{"formula": "tantalum", "sg": "Im-3m", "case": "B_i migration", "xc": "PBEsol + harmonic transition-state theory on rescaled r2SCAN geometries and vibrations", "remark": "the same calculation in r2SCAN missed its lab check on diffusivities", "log10 of the diffusion coefficient in m²/s at 100 °C": -20.2, "log10 of the diffusion coefficient in m²/s at 400 °C": -14.1, "log10 of the diffusion coefficient in m²/s at 800 °C": -11.3, "diffusion activation energy Q (from the slope of the Arrhenius plot at 400 °C) [eV]": 1.01, "base-10 logarithm of the Arrhenius prefactor for diffusion in m²/s at 400 °C": -6.5}
{"formula": "otherwise unpassivated GaSb(110) surface", "case": "reaction AsH2C(CH3)3(g) + CH3* → AsHC(CH3)3* + CH4(g) (exchange with a surface group; the molecule's H atom bonds to the surface group's C atom, and the rest of the molecule stays on the surface) at a surface Ga atom, a neighbouring Sb bears H, 1.58 nm² cell", "xc": "RPBE//r2SCAN+rVV10", "remark": "not checked against measurements", "adsorption energy of the reactant before it reacts (negative values mean binding) [eV]": -0.06, "ΔE_rxn from the separated reactants to the separated products [eV]": -0.54, "energy of reaction from isolated reactants to adsorbed products, before any product desorbs [eV]": -0.37, "product desorption energy [eV]": -0.17}